First-principles data

We ran DFT-r2SCAN on Mo2IrPd (No. 25) and found that its nearest neighbours (Mo–Ir) is 2.73 Å and its nearest neighbours (Mo–Pd) is 2.73 Å.

When Cs2KInAs2 (Ibam) is calculated with r²SCAN+rVV10, the nearest neighbours (In–As) is 2.74 Å, the nearest neighbours (K–As) is 3.28 Å and the nearest neighbours (Cs–As) is 3.62 Å.

We ran DFT-r2SCAN on Co2Ir3Pt2 (No. 65) and found that its nearest neighbours (Co–Pt) is 2.61 Å, its nearest neighbours (Co–Ir) is 2.63 Å and its nearest neighbours (Ir–Ir) is 2.69 Å.

We ran DFT-r2SCAN on Pd6P (No. 14) and found that its nearest neighbours (Pd–P) is 2.26 Å.

We ran r²SCAN+rVV10 on C16H14N4 (No. 14) and found that its nearest neighbours (C–H) is 1.08 Å, its nearest neighbours (N–N) is 1.32 Å, its nearest neighbours (C–N) is 1.34 Å and its nearest neighbours (C–C) is 1.39 Å.

When YbSn3 (Pm-3m) is calculated with DFT-r2SCAN, the nearest neighbours (Yb–Sn) is 3.31 Å.

We ran DFT-r2SCAN on Ag3(PF6)Cl2 (No. 12) and found that its nearest neighbours (P–F) is 1.61 Å and its nearest neighbours (Ag–Cl) is 2.47 Å.

We ran DFT-r2SCAN on NaSr2RuO6 (No. 14) and found that its nearest neighbours (Ru–O) is 1.88 Å, its nearest neighbours (Na–O) is 2.25 Å and its nearest neighbours (Sr–O) is 2.50 Å.

We ran DFT-r2SCAN on Sc3Co2Ga9 (Immm) and found that its nearest neighbours (Ga–Ga) is 2.47 Å, its nearest neighbours (Co–Ga) is 2.52 Å, its nearest neighbours (Sc–Co) is 2.80 Å and its nearest neighbours (Sc–Ga) is 2.93 Å.

When Sc3ZnIn3 (No. 12) is calculated with DFT-r2SCAN, the nearest neighbours (Sc–Zn) is 2.87 Å, the nearest neighbours (Zn–In) is 2.89 Å and the nearest neighbours (Sc–In) is 2.97 Å.

When PuI3 (plutonium(III) iodide) (No. 148) is calculated with r²SCAN+rVV10, the nearest neighbours (Pu–I) is 3.10 Å.

We ran DFT-r2SCAN on BaCuAl (No. 62) and found that its nearest neighbours (Cu–Al) is 2.43 Å and its nearest neighbours (Ba–Cu) is 3.29 Å.

We ran DFT-r2SCAN on Ca2RuGa6 (P-3m1) and found that its nearest neighbours (Ru–Ga) is 2.55 Å and its nearest neighbours (Ca–Ga) is 3.07 Å.

We ran DFT-r2SCAN on Y8Ge5S (No. 82) and found that its nearest neighbours (Y–S) is 2.82 Å and its nearest neighbours (Y–Ge) is 2.86 Å.

We ran DFT-r2SCAN on YScAl2 (No. 123) and found that its nearest neighbours (Sc–Al) is 3.03 Å and its nearest neighbours (Y–Al) is 3.03 Å.

When Fr3AmSb2O6 (No. 164) is calculated with DFT-r2SCAN, the nearest neighbours (Sb–O) is 1.95 Å, the nearest neighbours (Am–O) is 2.38 Å and the nearest neighbours (Fr–O) is 3.21 Å.